formula  case  functional  remark  result
amorphous SiO₂ slab with a coverage of 4.1 OH nm⁻², holding the O-Ru(PhEt)(Et-chd·H)* complex from addition of Ru(PhEt)(Et-chd) to O-H*  H2 adsorbed, 1.45 nm² cell  transition-state theory on rev-vdW-DF2//r2SCAN+rVV10  not checked against measurements; one patch of a glass that a learned potential made; the precursor's own reaction is doubtful; the slab has a lower form  log10(k_des/s⁻¹) for molecular desorption at 450 °C 13.2
Si(100)-(2×1), with one H on each dimer atom  butylphosphonic acid adsorbed, 1.18 nm² cell  transition-state theory on HSE06-D3(BJ)//r2SCAN+rVV10  not checked against measurements  log10(k_des/s⁻¹) for molecular desorption at 150 °C 10.2; log10(k_des/s⁻¹) for molecular desorption at 250 °C 11.8; log10(k_des/s⁻¹) for molecular desorption at 350 °C 12.9
amorphous HfO2 with 6.7 OH per nm²  (cyclopentadienyl)tris(dimethylamido)hafnium adsorbed on a full inhibitor layer of aniline (bound by aniline + OH* → C6H6N* + H2O; 4.2 per nm²), 1.19 nm² cell  transition-state theory on rev-vdW-DF2//r2SCAN+rVV10  not checked against measurements; one patch of a glass that a learned potential made; with estimated vibrations  log10(k_des/s⁻¹) for molecular desorption at 150 °C 12.7
bare W(110)  tetrakis(dimethylamido)hafnium adsorbed on a full inhibitor layer of acetic acid (bound by AcOH → C2H3O2* + ½ H2; 7.4 per nm²), 1.48 nm² cell  transition-state theory on optB88-vdW//r2SCAN+rVV10  not checked against measurements; with estimated vibrations  log10(k_des/s⁻¹) for molecular desorption at 150 °C 11.2; log10(k_des/s⁻¹) for molecular desorption at 250 °C 12.7
bare Ru(0001)  (cyclopentadienyl)trimethoxohafnium adsorbed on a full inhibitor layer of bis(dimethylamino)dimethylsilane (bound by SiMe2(NMe2)2 → SiC6H17N2* + ½ H2; 1.9 per nm²), 1.57 nm² cell  transition-state theory on rev-vdW-DF2//r2SCAN+rVV10  not checked against measurements; with estimated vibrations  log10(k_des/s⁻¹) for molecular desorption at 150 °C 12.4
bare Mo(110)  Mo(CO)6 adsorbed on a full inhibitor layer of acetylacetone (enol) (bound by Hacac → C5H7O2* + ½ H2; 3.3 per nm²), less one molecule per cell,, 1.54 nm² cell  transition-state theory on rev-vdW-DF2//r2SCAN+rVV10  not checked against measurements; with estimated vibrations  log10(k_des/s⁻¹) for molecular desorption at 150 °C 12.8
clean Cu(111) surface  MoO2Cl2 adsorbed on a full inhibitor layer of butylphosphonic acid (bound by BuPO3H2 → PC4H10O3* + ½ H2; 5.4 per nm²), less one molecule per cell,, 1.48 nm² cell  transition-state theory on optB88-vdW//r2SCAN+rVV10  not checked against measurements; the reference layer relaxed to a lower form; with estimated vibrations  log10(k_des/s⁻¹) for molecular desorption at 250 °C 12.7
amorphous Si₃N₄ surface with 4.3 NH₂ nm⁻² and 4.3 NH nm⁻²  tetrakis(dimethylamido)hafnium adsorbed on a full inhibitor layer of acetylacetone (enol) (bound by Hacac + NH2* → C5H7O2* + NH3; 3.4 per nm²), 1.16 nm² cell  transition-state theory on r2SCAN+rVV10  not checked against measurements; one patch of a glass that a learned potential made; the slab has a lower form; with estimated vibrations  log10(k_des/s⁻¹) for molecular desorption at 150 °C 11.9
a-Ta₂O₅ slab with 4.7 surface OH per nm²  bis(ethylcyclopentadienyl)ruthenium adsorbed on a full inhibitor layer of ethanol (bound by EtOH + OH* → C2H5O* + H2O; 4.7 per nm²), 1.27 nm² cell  transition-state theory on r2SCAN+rVV10  not checked against measurements; one patch of a glass that a learned potential made; the slab has a lower form; with estimated vibrations  log10(k_des/s⁻¹) for molecular desorption at 150 °C 12.0
a-Al₂O₃ slab with 7.2 surface OH per nm²  tetrakis(dimethylamido)hafnium adsorbed on a full inhibitor layer of aniline (bound by aniline + OH* → C6H6N* + H2O; 4.5 per nm²), 1.11 nm² cell  transition-state theory on r2SCAN+rVV10  not checked against measurements; one patch of a glass that a learned potential made; the slab has a lower form; with estimated vibrations  log10(k_des/s⁻¹) for molecular desorption at 150 °C 11.9
bare TiN(100)  tetrakis(dimethylamido)zirconium adsorbed on a full inhibitor layer of butanethiol (bound by BuSH → C4H9S* + ½ H2; 5.6 per nm²), less one molecule per cell,, 1.78 nm² cell  transition-state theory on optB88-vdW//r2SCAN+rVV10  not checked against measurements; its electronic state is in doubt; the reference layer relaxed to a lower form; with estimated vibrations  log10(k_des/s⁻¹) for molecular desorption at 150 °C 10.3; log10(k_des/s⁻¹) for molecular desorption at 250 °C 12.0; log10(k_des/s⁻¹) for molecular desorption at 350 °C 13.1
H-capped germanium (100)-(2×1) surface, one H on each atom of the dimers  GeCl4 adsorbed, 1.28 nm² cell  transition-state theory on ωB97M-V//r2SCAN+rVV10  not checked against measurements  log10(k_des/s⁻¹) for molecular desorption at 150 °C 11.3; log10(k_des/s⁻¹) for molecular desorption at 250 °C 12.2; log10(k_des/s⁻¹) for molecular desorption at 350 °C 12.8; log10(k_des/s⁻¹) for molecular desorption at 450 °C 13.1